DFT results

| Compound | Space group | Case | Method | Remark | Result |
|---|---|---|---|---|---|
| Ti₂MnRh₂AuGa₂ | P-4m2 | lattice parameters set to Ti₂MnRh₂CuGa₂ values | r²SCAN | - | electronic density of states near the Fermi level (within about 0.2 eV) 0.329 states/eV per atom; isotropic shear modulus μ (Hill approximation) 86.16 GPa; E_Hill 231.9 GPa; elastic stiffness coefficient c11 384.9 GPa; elastic stiffness coefficient c12 142.5 GPa; elastic stiffness coefficient c13 219.3 GPa |
| D022 Pd₃In | - | - | LDA | - | electronic density of states near the Fermi level (within about 0.2 eV) 0.450 states/eV per atom; average Fermi velocity 5.831 10⁵ m/s |
| LuFeGe2 | Cmcm | on the lattice of YFeGe2 | r²SCAN | - | electronic density of states near the Fermi level (within about 0.2 eV) 0.807 states/eV per atom |
| In₄Cd₃ | R-3m | under an applied pressure of 3 GPa | optB88-vdW | doubtful | electronic density of states near the Fermi level (within about 0.2 eV) 0.413 states/eV per atom |
| orthorhombic Ti₃Sn | - | - | HSE06 | - | electronic density of states near the Fermi level (within about 0.2 eV) 0.613 states/eV per atom |
| Sc3Ru2Ga | P4/mmm | +1% biaxial strain in the (001) plane | HSE06 | - | electronic density of states near the Fermi level (within about 0.2 eV) 0.353 states/eV per atom; E(ε) − E(0) 2.763 meV atom⁻¹; average of the two in-plane principal stresses (tension taken as positive) 2.380 GPa |
| Zr₄ZnC₂Bi | P-6m2 | +2% biaxial strain parallel to (10-10) | HSE06 | - | electronic density of states near the Fermi level (within about 0.2 eV) 0.391 states/eV per atom |
| LaIrAl | P-62m | - | HSE06 | - | electronic density of states near the Fermi level (within about 0.2 eV) 0.531 states/eV per atom |